With r2SCAN meta-GGA, we obtain for KZnBe3F9 in P-6c2, No. 188 (at 300 kelvin) a median mean free path of heat carriers of 9.1 nm, a thermal-conductivity-weighted median phonon group velocity of 2.6 km s⁻¹ and a median τ of heat-carrying phonons of 3.3 ps.
Calculations on SrScSi4N7 in P63mc, No. 186 with r2SCAN meta-GGA yield a total (electronic + ionic) dielectric constant of 14.2.
With r2SCAN meta-GGA, we obtain for Nb4CoSi in P4/mcc, No. 124 a phonon energy at which the cumulative resistivity at 77 K reaches 50% of its total of 16 meV.
With r2SCAN + SOC, we obtain for holes in the valence band of CaLa2PdO6 in P21/c, No. 14 a Seebeck coefficient S at T = 900 K and doping concentration 1e+18 cm⁻³ of 832 μV K⁻¹, a Seebeck coefficient S at T = 900 K and doping concentration 1e+19 cm⁻³ of 634 μV K⁻¹, a Seebeck coefficient S at T = 900 K and doping concentration 1e+20 cm⁻³ of 435 μV K⁻¹ and a Seebeck coefficient S at T = 900 K and doping concentration 1e+21 cm⁻³ of 238 μV K⁻¹.
With r2SCAN+rVV10, we obtain for Cu2CdGeTeSe3 in Cm, No. 8 (remark: may be too low, without LO-TO splitting) a max. phonon frequency of 268 cm^-1.
Calculations on CuGa3As2Te2 in P-4m2, No. 115 with r2SCAN and r2SCAN+rVV10 yield a high-frequency dielectric constant ε∞ of 12.2, an ionic contribution to the dielectric constant of 1.80, an index of refraction (n) of 3.50, a birefringence Δn of 0.078, an electronic zero-frequency reflectivity R(0) of 0.309 and an electronic part of the polarisability (αel) of 37.1 Å³ per formula unit.
With r2SCAN meta-GGA, we obtain for BaRuIrO6 in P312, No. 149 (at 300 kelvin) a cutoff frequency for 50% of the phonon heat transport of 61 cm^-1 and a cutoff frequency for 90% of the phonon heat transport of 242 cm^-1.
Calculations on YMnGeO5 in P-1, No. 2 (at 300 kelvin) with r2SCAN+U yield a phonon thermal conductivity of 3.9 W/mK, a lattice contribution to thermal conductivity in the isotopically pure limit of 3.9 W/mK, a polycrystalline lattice thermal conductivity (100 nm grain size) of 3.0 W/mK, a phonon thermal diffusivity Dph of 1.5 mm²/s, an isochoric volumetric heat capacity of 2.62 MJ/(m³ K) and a heat-capacity-weighted anharmonic linewidth-to-frequency ratio in percent of 2.2.